{"formula": "monoclinic YAg9Bi2", "sg": "C2/m", "case": "neutral Ag-site vacancy (V_Ag) (site 1 of 3), 36 atoms per supercell", "xc": "DFT-LDA", "density of states N(E) averaged over approximately E_F ± 0.4 eV [states/eV per atom]": 0.437}
{"formula": "rhombohedral HfNb4MoN6", "sg": "R3", "case": "O on the N site (O_N) (site 1 of 2), 1-in-24 replacement", "xc": "DFT (r2SCAN)", "density of states N(E) averaged over approximately E_F ± 0.4 eV [states/eV per atom]": 0.158}
{"formula": "cubic W", "sg": "Pm-3n", "case": "Cr on a lattice site (Cr_W) (12-fold site), 1-in-32 replacement", "xc": "hybrid DFT (HSE06)", "density of states N(E) averaged over approximately E_F ± 0.4 eV [states/eV per atom]": 0.275}
{"formula": "orthorhombic Y3Co2Al9", "sg": "Immm", "case": "neutral Al-site vacancy (V_Al) (10-fold site), 28 atoms per supercell", "xc": "DFT (PBEsol)", "density of states N(E) averaged over approximately E_F ± 0.4 eV [states/eV per atom]": 0.513}
{"formula": "monoclinic Sc5SiSe2S3", "sg": "C2/m", "xc": "OFR2", "density of states N(E) averaged over approximately E_F ± 0.4 eV [states/eV per atom]": 0.236}
{"formula": "NbRu2RhAl2", "sg": "P4mm", "case": "Ni substituting for Ru (8-fold site), 1 in 8", "xc": "DFT (PBEsol)", "density of states N(E) averaged over approximately E_F ± 0.4 eV [states/eV per atom]": 0.489}
{"formula": "orthorhombic Ca4Au3Zn", "sg": "Pmm2", "xc": "DFT (PBEsol)", "density of states N(E) averaged over approximately E_F ± 0.4 eV [states/eV per atom]": 0.579}
{"formula": "RhPtNiAl3", "sg": "P4mm", "case": "neutral N interstitial, 24-atom cell", "xc": "hybrid DFT (HSE06)", "density of states N(E) averaged over approximately E_F ± 0.4 eV [states/eV per atom]": 0.247}
{"formula": "monoclinic GeSi13C2", "sg": "Cm", "case": "neutral Si-site vacancy (V_Si) (site 3 of 10), 32 atoms per supercell", "xc": "DFT (r2SCAN)", "density of states N(E) averaged over approximately E_F ± 0.4 eV [states/eV per atom]": 0.126}
{"formula": "MgTi4O8", "sg": "I-4m2", "case": "neutral Mg-on-Ti antisite, 26-atom cell", "xc": "DFT (r2SCAN)", "density of states N(E) averaged over approximately E_F ± 0.4 eV [states/eV per atom]": 0.283}
{"formula": "β-W-type Nb3In", "case": "W on the Nb site (W_Nb), 1-in-24 replacement", "xc": "hybrid DFT (HSE06)", "density of states N(E) averaged over approximately E_F ± 0.4 eV [states/eV per atom]": 1.040}
{"formula": "monoclinic Mg2ZnHgF4", "sg": "P2/m", "xc": "mBEEF", "density of states N(E) averaged over approximately E_F ± 0.4 eV [states/eV per atom]": 0.106}
{"formula": "orthorhombic SrHf7C8", "sg": "Fmmm", "case": "closely spaced impurity pair", "xc": "DFT (PBEsol)", "density of states N(E) averaged over approximately E_F ± 0.4 eV [states/eV per atom]": 0.294}
{"formula": "YbAl2Ge2", "sg": "P-3m1", "case": "neutral Yb vacancy, 30-atom cell", "xc": "hybrid DFT (HSE06)", "remark": "doubtful", "density of states N(E) averaged over approximately E_F ± 0.4 eV [states/eV per atom]": 0.224}
{"formula": "hexagonal TaMo3Se8", "sg": "P-6m2", "xc": "GFN1-xTB (tight binding)", "remark": "doubtful: it relaxed to a cell whose proportions differ from the given one's by over 8%", "density of states N(E) averaged over approximately E_F ± 0.4 eV [states/eV per atom]": 0.334}
{"formula": "tetragonal TiIr4Zn2Ga", "sg": "P4/mmm", "case": "neutral Ti-on-Ir antisite defect (Ti_Ir), 32 atoms per supercell", "xc": "SG4", "density of states N(E) averaged over approximately E_F ± 0.4 eV [states/eV per atom]": 0.316}
{"formula": "orthorhombic In3AsSb2", "sg": "Cmc2_1", "xc": "DFT (r2SCAN)", "density of states N(E) averaged over approximately E_F ± 0.4 eV [states/eV per atom]": 0.323}
{"formula": "tetragonal TaV2W2Si10", "sg": "I4/mmm", "case": "Ge on the Si site (Ge_Si) (next to 5 Si, 4 V and 1 W), doped with 5% germanium", "xc": "DFT (r2SCAN)", "density of states N(E) averaged over approximately E_F ± 0.4 eV [states/eV per atom]": 0.269}
{"formula": "hexagonal TaWV2S8", "sg": "P-6m2", "case": "P on the S site (P_S) (site 4 of 4), 1-in-24 replacement", "xc": "rVV10", "density of states N(E) averaged over approximately E_F ± 0.4 eV [states/eV per atom]": 0.478, "spin polarisation near the Fermi level [%]": -20.61, "total spin magnetic moment of the cell [Bohr magnetons]": 5.656, "highest spin moment of any atom [Bohr magnetons]": 0.855}
{"formula": "monoclinic Ta2W2MoRu5", "sg": "P2/m", "case": "neutral Mo-on-Ru antisite defect (Mo_Ru) (next to 6 Ru, 4 Ta and 4 W), 30 atoms per supercell", "xc": "DFT (r2SCAN)", "density of states N(E) averaged over approximately E_F ± 0.4 eV [states/eV per atom]": 0.454}
{"formula": "tetragonal Hf2TaNbC4", "sg": "I4/mmm", "xc": "DFT (r2SCAN)", "density of states N(E) averaged over approximately E_F ± 0.4 eV [states/eV per atom]": 0.261}
{"formula": "rhombohedral Ti4Ir2Co", "sg": "R-3m", "case": "neutral Co-on-Ir antisite defect (Co_Ir), 28 atoms per supercell", "xc": "HSE03", "density of states N(E) averaged over approximately E_F ± 0.4 eV [states/eV per atom]": 0.589, "spin polarisation near the Fermi level [%]": 21.79, "highest spin moment of any atom [Bohr magnetons]": 1.821}
{"formula": "orthorhombic RuFeP2", "sg": "Pmc2_1", "case": "neutral N interstitial (N_i), 32 atoms per supercell", "xc": "DFT (PBEsol)", "density of states N(E) averaged over approximately E_F ± 0.4 eV [states/eV per atom]": 0.395, "spin polarisation near the Fermi level [%]": -7.16, "total spin magnetic moment of the cell [Bohr magnetons]": 0.907, "highest spin moment of any atom [Bohr magnetons]": 0.417}
{"formula": "Sc5Ti3N8", "sg": "R-3m", "xc": "WC", "density of states N(E) averaged over approximately E_F ± 0.4 eV [states/eV per atom]": 0.267}
{"formula": "tetragonal NpOSe", "sg": "P4/nmm", "xc": "MS-PBEl", "remark": "doubtful", "density of states N(E) averaged over approximately E_F ± 0.4 eV [states/eV per atom]": 1.233, "spin polarisation near the Fermi level [%]": 99.08}
{"formula": "monoclinic Ga4N2PAs", "sg": "Pm", "xc": "DFT-LDA", "density of states N(E) averaged over approximately E_F ± 0.4 eV [states/eV per atom]": 0.093}
{"formula": "rhombohedral Hf2MnCo3", "sg": "R-3m", "xc": "DFT (r2SCAN)", "density of states N(E) averaged over approximately E_F ± 0.4 eV [states/eV per atom]": 0.766, "spin polarisation near the Fermi level [%]": -32.28, "highest spin moment of any atom [Bohr magnetons]": 2.852}
{"formula": "rhombohedral RuNbO4", "sg": "R-3m", "case": "neutral Nb-site vacancy (V_Nb), 24 atoms per supercell", "xc": "MS-B86bl", "density of states N(E) averaged over approximately E_F ± 0.4 eV [states/eV per atom]": 0.152}
{"formula": "ScAl2", "sg": "P63/mmc", "xc": "MVS", "density of states N(E) averaged over approximately E_F ± 0.4 eV [states/eV per atom]": 0.503}
{"formula": "hexagonal ZrCoGa", "sg": "P-62m", "xc": "DFT (PBEsol)", "density of states N(E) averaged over approximately E_F ± 0.4 eV [states/eV per atom]": 0.706}
{"formula": "orthorhombic K2Ni4Te3Se", "sg": "Amm2", "xc": "DFT (PBEsol)", "density of states N(E) averaged over approximately E_F ± 0.4 eV [states/eV per atom]": 0.863, "maximum phonon frequency at Γ (simulation cell) [cm⁻¹]": 237.5}
{"formula": "α-Ta2C", "sg": "P-3m1", "case": "Ru substituting for Ta, 1 in 18", "xc": "r²SCAN+SOC", "density of states N(E) averaged over approximately E_F ± 0.4 eV [states/eV per atom]": 0.304}